Simulation summary

## the reaction Co(Me-amd)2* → Co(CH3NC(CH2)NCH3)(Me-amd)* + H* on Si-terminated CoSi2(111) precovered with 5.4 CH3 per nm², 1.49 nm² cell, Me-amd: N,N'-dimethylacetamidinate
optB88-vdW//rev-vdW-DF2 results
remark: the same calculation in rev-vdW-DF2 missed its lab check on clean surfaces' barriers; the surface itself rearranges
energy of the transition state relative to the gas-phase reactant: -1.63 eV
energy of the transition state less that on the clean surface, both relative to the gas: 1.65 eV

## PtYGe2 (space group Immm, orthorhombic), relaxed using the r2SCAN functional, a the shortest axis and c the longest
r²SCAN + Boltzmann transport with a constant mean free path results
remark: not checked against measurements
transverse orbital magnetoresistance Δρ/ρ (averaged over three axes, with field times mean free path at 100 T nm): 3.1 %
transverse orbital magnetoresistance Δρ/ρ (averaged over three axes, with field times mean free path at 1000 T nm): 69 %
longitudinal orbital magnetoresistance Δρ/ρ (averaged over three axes, with field times mean free path at 100 T nm): 1.5 %
longitudinal orbital magnetoresistance Δρ/ρ (averaged over three axes, with field times mean free path at 1000 T nm): 25 %

## fluorinated monoclinic HfO2(001), with 7.6 bridging F per nm², C atom (bonded to 3 H and N; one of 6 alike) of intact adsorbed HfCp(NMe2)3, coverage 0.95 per nm²
r²SCAN ΔSCF on r²SCAN+rVV10 geometries results
remark: not checked against measurements; one of several forms of this termination; the surface is metastable, as it has a lower form
core-level C 1s binding-energy shift (relative to C bonded to 3 H and N in gaseous HfCp(NMe2)3): -0.07 eV
initial-state part of the C 1s shift (relative to C bonded to 3 H and N in gaseous HfCp(NMe2)3): 0.92 eV
final-state (screening) part of the C 1s shift (relative to C bonded to 3 H and N in gaseous HfCp(NMe2)3): -0.99 eV

## wurtzite AlN (space group P6_3mc, hexagonal), nickel on the aluminum site (NiAl), charge -2, spin 1/2, about Cs symmetry, nucleus: Al with 4 N at 1.82 to 1.91 Å, 3.17 Å from the atom with the most spin
DD-PBE0 on HSE06 geometries results
quadrupole coupling eQVzz/h of ²⁷Al: -6.12 MHz
net spin on the atom (in its Voronoi cell): 0.001 electrons

## amorphous In-Ga mixed oxide with a molar In-to-Ga ratio of 1:5, O atom (of those within 4 Å) whose 1s level changes most at an O vacancy (charge 0)
HSE06 ΔSCF on r²SCAN geometries results
remark: not checked against measurements; a learned potential made the glass; some sites include a lasting rearrangement of the glass
core-level O 1s binding-energy shift (relative to its element's mean in the defect-free film, mean over the 11 sites where it's bonded to 1 In and 2 Ga): -0.23 eV

## SiO2, PKA on the Si sublattice, α-quartz type, 4-fold O coordination, 180 atoms per supercell, 0 K, a single 35.7 eV knock-on event about 3° off [11-20], at 56° to the vector to a bonded atom, aimed 0.3 Å wide of the Si atom 4.9 Å downrange
RPBE on r²SCAN geometries results
remark: not checked against measurements
energy stored in the relaxed damage: 7.13 eV

## bare Co(0001), ordered monolayer of the phosphonic acid C10H6F17O3P (R-PO(OH)2 → RPO3* + H2, R = 1H,1H,2H,2H-perfluorodecyl), 2.72 molecules per nm², 1 per cell
rev-vdW-DF2 results
remark: this kind of calculation missed its lab check
monolayer thickness (from the uncoated surface's top atom to the molecules', not counting H): 13.1 Å

## rearranged form of hydroxylated tetragonal SrTiO3(001), SrO-ended, with OH that bridge two Sr and lattice OH, after replacing 3.3 OH per nm² by F, removal of one surface atom as SrF2(g), 1.21 nm² cell
HSE06//r²SCAN+rVV10 results
remark: not checked against measurements; an upper bound
removal energy (at the easiest site found, with any ligands taken from the surface): 3.99 eV

## Si–O bond hydrolysis of Si(OH)F2-OH in water, associative pathway in pure water, 3 extra explicit H2O
DLPNO-CCSD(T)/CBS//B3LYP-D4 plus ωB97M-V/SMD solvation results
remark: this method missed its lab check; the vibrations don't confirm a saddle
Gibbs energy of the first transition state relative to the separated reactants (Si-O forms, 25 °C): 29.3 kJ/mol
Gibbs energy of the fourth transition state relative to the separated reactants (Si-O breaks, 25 °C): 28.1 kJ/mol

## alpha-AlF3 (01-12), 5-fold coordinated site, reaction Al(CF3COO)* + F* + CF3COOH(g) → Al(CF3COO)2* + HF(g) at a top Al atom (originally bonded to 5 F), A = 1.92 nm² per surface cell
HSE06-D3(BJ)//r²SCAN+rVV10 results
remark: not checked against measurements; a state may be metastable
reaction energy of the ligand's uptake: 0.52 eV

## monoclinic Ga2O3, lithium-titanium pair (LiGa–TiGa), charge 0, spin 1/2, on the Ga site with 4 O at a mean 1.84 Å and the Ga site with 6 O at a mean 2.00 Å, about C1 symmetry, nucleus: Ga with 6 O at 1.92 to 2.08 Å, 2.01 Å from the atom with the most spin
PBEsol on HSE06 geometries results
net spin on the atom (in its Voronoi cell): -0.005 electrons

## pristine (0001) facet of β-phase Si3N4, intact adsorbed Si(OEt)4, surface concentration Γ = 0.67 nm⁻²
r²SCAN on r²SCAN+rVV10 geometries results
remark: the surface is metastable, as it has a lower form; partly dissociated, with a bond stretched by over 18%
shift of the vacuum level by the adsorbate (relative to the adsorbate-free surface): -1.28 eV

## H-terminated Si(111) (one H per surface Si atom), etch step (*Si)2SiI2 + I2(g) → (*Si)SiI3 + *SiI (I2 breaking the Si-Si back bond; once the site has reacted with 1 HI), 1.15 nm² slab model
HSE06-D3(BJ)//r²SCAN+rVV10 with a ωB97M-V cluster correction results
remark: not checked against measurements; a ligand bridges two atoms, which the equation doesn't show; other bonds change too
reaction energy (from the separated reactants to the product): 1.18 eV

## the reaction H2* → 2 H* on Si-terminated IrSi(011) (axes b < a < c) precovered with 8.9 Cl per nm², 1.57 nm² cell
RPBE//rev-vdW-DF2 results
reverse activation barrier from the separately adsorbed products: 1.00 eV
energy of the transition state relative to the gas-phase reactant: 0.29 eV

## Si2N2O, PKA on the N sublattice, Si2N2O-type structure (a > b > c), 3 Si neighbours, 200 atoms, 0 K, knock-on launched ≈3° from [010], 26° off the nearest bonded-neighbour direction, 0.6 Å impact parameter with the N atom 2.8 Å ahead
r²SCAN molecular dynamics results
farthest excursion of the struck atom (after a recoil of 11.9 eV): 0.98 Å
farthest excursion of the struck atom (after a recoil of 14.3 eV): 1.13 Å
farthest excursion of the struck atom (after a recoil of 17.2 eV): 1.36 Å
farthest excursion of the struck atom (after a recoil of 20.6 eV): 1.69 Å
farthest excursion of the struck atom (after a recoil of 24.8 eV): 2.21 Å
farthest excursion of the struck atom (after a recoil of 27.1 eV): 2.85 Å

## gaseous Fe(C10H14N)2 (C10H14N has SMILES c1cc[c-](CN2CCCC2)c1), from the crystal with space group Pbcn, 4 formula units per primitive cell
rev-vdW-DF2 results
dipole moment: 0.60 D
mean Fe-C bond length: 2.033 Å

## HNMe2 adsorbed on chlorinated α-Al2O3(0001), with 5.1 terminal Cl and 5.1 bridging OH per nm², coverage 0.73 per nm², intact
rev-vdW-DF2//r²SCAN+rVV10 results
remark: not checked against measurements; distant slab atoms move, so it may depend on the cell's size; at best metastable, as a reacted form is lower in r2SCAN+rVV10
adsorption energy (negative if bound): -0.98 eV

## the reaction Si2Cl6* → SiCl2SiCl3* + Cl* on Si-terminated tetragonal MoSi2(112) precovered with 3.0 (Cp) per nm², 1.65 nm² cell
rev-vdW-DF2 results
remark: the layer rearranges into a higher form than its reference, and a lower one may exist; the search may have missed a lower arrangement of the layer
Si-Cl distance in the transition state (breaking bond): 2.70 Å
magnitude of the transition state's imaginary frequency (rigid slab): 57 cm-1
net Bader charge on the adsorbate in the transition state: -0.80 e
zero-point correction to the forward barrier: -0.05 eV

## (001)-oriented BaTiO3/BaZrO3 perovskite superlattice, 2/2 cation-layer stacking, stress-free
DFT (PBEsol) results
remark: not checked against measurements
energy relative to 0.5 perovskite BaTiO3 + 0.5 perovskite BaZrO3: 32.4 meV per formula unit

## Ga DB backed by three N atoms near the interface of SiO2 with the polar faces of Al0.25Ga0.75N, 0.6 Å into the Al0.25Ga0.75N from interface 1, the metal face, (0001), of Al0.25Ga0.75N against SiO2, total charge 0, reaction: among the atoms of Ga-H + H2O, a step that breaks Ga-H, Ga-O and O-H and forms Al-O, Ga-O and H-H
r2SCAN meta-GGA results
remark: one path at one site in one model; may include a change elsewhere in the stack; not checked against measurements
energy of the initial state relative to the neutral passivated site alone and H2O in the gas: -1.55 eV
energy of the final state relative to the neutral passivated site alone and H2O in the gas: -0.62 eV

## zinc-blende AlAs (space group F-43m, cubic), vacancy-hydrogen pair (V(Al)–H(i)), charge -2, atom: As with 1 H at 1.51 Å and 3 Al at 2.46 Å, 1.5 Å from the defect
PBEsol ΔSCF on r²SCAN geometries results
remark: such values missed their lab check; one k-point can split like atoms by about 0.3 eV
core-level As 3d binding-energy shift (relative to the perfect crystal): -0.21 eV

## Si₂Ge-back-bonded Ge dangling bond near the interface of SiO2 with strain-free Si0.75Ge0.25(001), 0.9 Å into the Si0.75Ge0.25 from interface 1, total charge +1, reaction: Ge-H → bare Ge + H in a nearby bond
r2SCAN meta-GGA results
remark: one path at one site in one model; the products have a lower arrangement; only H's modes are counted; the same calculation in HSE06 missed its lab check
zero-point correction to the forward barrier (with hydrogen): -0.058 eV
zero-point correction to the forward barrier (with deuterium): -0.041 eV
zero-point correction to the reverse barrier (with hydrogen): -0.063 eV
zero-point correction to the reverse barrier (with deuterium): -0.045 eV
zero-point correction to the reaction energy (with hydrogen): 0.005 eV
zero-point correction to the reaction energy (with deuterium): 0.003 eV

## reaction SiH3CH3* → SiH2CH3* + H* on Si-terminated MnP-type RhSi(011) (axes b < a < c) precovered with 4.4 CH2CHCH2 per nm², lateral cell area: 1.58 nm²
rev-vdW-DF2 results
remark: the barrier may be too high, as the path starts above the reactants' lowest state; the saddle is mainly another motion than the bond's breaking
Si-H distance in the transition state (breaking bond): 1.59 Å
magnitude of the transition state's imaginary frequency (rigid slab): 59 cm-1
net Bader charge on the adsorbate in the transition state: 0.03 e
zero-point correction to the forward barrier: 0.00 eV

## zincite (ZnO), cobalt on the zinc site (CoZn), defect conc. 1E20/cm3, q = +1, 4 unpaired e⁻, directional avg., excl. free-carrier scattering
r²SCAN + T-matrix and Boltzmann transport results
remark: this method missed its lab check on dopants that give free carriers; the defect's scattering is probably a little low; leaves out scattering by the defect's spin or reorientation; the change in the bonds probably reaches beyond the atoms calculated
lattice thermal conductivity at 300 K (with only the defect's force-constant change): 43.6 W/(m K)

## amorphous Ga-Zn mixed oxide with a molar Ga-to-Zn ratio of 2:1, O atom (bonded to 2 Ga and 1 Zn at 1.83 to 2.01 Å), quenched, defect-free, sample ID 5
LAK on r²SCAN geometries results
remark: such values missed their lab check; a learned potential made the glass
quadrupole coupling C_Q of ¹⁷O: 4.79 MHz

## Rh(hfac)(CO)2 adsorbed on Rh(111) precovered with 5.7 NH per nm², 1.57 nm² cell, hfac: hexafluoroacetylacetonate
rev-vdW-DF2 results
net Bader charge on the adsorbate: -0.71 e
work function change on adsorption: 0.84 eV
highest harmonic wavenumber of the adsorbate: 3108 cm-1

## decomposition of CH2CHCH2* into CH2CHCH* and H* over Ni/Si-terminated NiSi(010) (lattice constants ordered b < a < c)
optB88-vdW//rev-vdW-DF2 results
remark: the same calculation in rev-vdW-DF2 missed its lab check
activation barrier from the adsorbed reactant: 0.76 eV

## ZnGaInO4 (space group P2/m, monoclinic), gallium-oxygen pair (Ga(Zn)–O(i)), no cation disorder, net spin moment 0 μB in charge state +1 and 1 μB in charge state 0, charge state +1 being a metastable configuration
r2SCAN meta-GGA results
remark: one charge is never the lowest (negative U); the pair isn't bound at some charges; one vibration describes it poorly; from an extrapolated curve; such values missed their lab check
Huang Rhys factor (charge +1, from the geometry of charge 0): 48
Huang Rhys factor (charge 0, from the geometry of charge +1): 100

## amorphous Zr2Al2O7 with one added Co atom, energetically preferred site of each cell, arithmetic mean over cells
r²SCAN+rVV10 on r²SCAN geometries results
remark: not checked against measurements; a learned potential made the glass
transition level above valence band (+3/+2): 0.88 eV
transition level above valence band (+2/+1): 2.45 eV

## ZrN (space group Fm-3m), randomly placed S atoms on N sites, 2.9 per 100 lattice sites, or 6% of the N sites
DFT (PBEsol) results
density of states at the Fermi level: 0.33 states/(eV atom)

## aqueous-phase hydrolysis of the Si-Ge linkage by H3O⁺ in the SiH3-GeH3 cluster representing SiGe, extra explicit H2O: 3, etchant: 1 mol/L, pathway: direct, no adduct
ωB97M-V/SMD//B3LYP-D4 results
remark: this method missed its lab check; probably too high, as the hydronium must stay beside the bond
Gibbs energy of the reactant complex relative to the separated reactants (25 °C): 33.7 kJ/mol
Gibbs energy of the transition state relative to the separated reactants (Si-O forms, Si-Ge breaks and 2 H transfers, 25 °C): 158.7 kJ/mol
Gibbs energy of the product complex relative to the separated reactants (25 °C): -14.5 kJ/mol

## 4H-SiC (space group P63mc), Ca on C's site, 4H polytype, hexagonal (h) C site, charge +3, 1 unpaired electron, Ca relaxed off the site
HSE06 hybrid DFT results
remark: rough, as its electronic state depends on the k-points
distance from Ca to Si (the 4th nearest Si among the neighbors of Ca and of its starting site): 2.75 Å
stretching force constant between Ca and Si (the 4th nearest Si among the neighbors of Ca and of its starting site): 6.0 eV/Å²